Computed values

| formula | space group | system | functional | remark | max. atomic spin moment m_s [Bohr magnetons] | experimental value |
|---|---|---|---|---|---|---|
| NbVO₄ | P2₁, no. 4 | alternating spin-up and spin-down (001) planes | DFT-r2SCAN | - | 1.694 | - |
| ordered MnS₀.₈Se₀.₂ | R3m, no. 160 | at the lattice parameters of Cd₅S₄Se | DFT-PBEsol | - | 4.427 | - |
| BiNiBa | Pnma, no. 62 | - | DFT-PBE | - | 0.000 | - |
| ilmenite CoMnO₃ | - | - | DFT-PBEsol | - | 2.647 | - |
| Bi2RuAlO6 | Fm-3m | at 6 GPa | DFT-PBEsol | doubtful | 0.380 | - |
| Al₆NiPdLa₂ | P4mm, no. 99 | - | DFT-PBE | - | 0.000 | - |
| copper(II) fluoride (CuF₂) | - | 2D slab | DFT-PBE | - | 0.698 | - |
| V₂MnLi₂O₇ | Cmcm, no. 63 | - | PBE+U | - | 4.610 | - |
| ordered Ba₁.₅Sr₀.₅NiO₃ | Cc, no. 9 | - | DFT-r2SCAN | - | 1.540 | - |
| cubic cobalt hexafluorozirconate | - | +2% isotropic strain within the (110) plane | HSE03 | - | 2.655 | - |
| AlFe₂Mn | I4/mmm, no. 139 | P = 6 GPa | DFT-r2SCAN | - | 2.526 | - |
| VAgMgO₄ | Pnma, no. 62 | - | DFT-r2SCAN | - | 0.000 | - |
| VAgSrF₆ | P3̄1c, no. 163 | - | PBE+U | - | 1.890 | - |
| MnGeO3 | R3c | - | RPBE | - | 4.414 | MnGeO3 (orthopyroxene (enstatite type), Pbca): ordered moment 4.37 μB (for Mn, 1.1 K, first Mn sublattice, neutron diffraction) |
| Pb₂SbVO₆ | Amm2, no. 38 | - | HSEsol | - | 1.645 | - |
| MnBa₂B₂O₆ | R3̄m, no. 166 | - | DFT-r2SCAN | - | 4.560 | - |
| Hg2MnAlO5 | Ima2 | - | PBE+U | - | 4.000 | - |
| FeMg₃Si₂O₈ | Pmc2₁, no. 26 | +2% isotropic strain within the (001) plane | RPBE | - | 3.646 | - |
| MoTiSr₂O₆ | I4/m, no. 87 | - | DFT-HSE06 | - | 0.906 | - |
| Mg2Gd2AlSi4 | Cmce | - | PBE+U | - | 6.910 | - |
| FeMnGe₂O₆ | C2/c, no. 15 | - | PBE+U | - | 4.620 | - |
| MnCrCaO₄ | Pmn2₁, no. 31 | - | PBE+U | - | 3.830 | - |
| FePb₂B₂O₆ | P2₁/c, no. 14 | - | DFT-r2SCAN | - | 3.660 | - |
| CoFeMn₂P₂ | Pmc2₁, no. 26 | - | DFT-PBE | - | 2.670 | - |